Within DFT (r2SCAN), triclinic Zr3Y4O12 (space group P-1) is found to have a volume of 13 Å³/atom.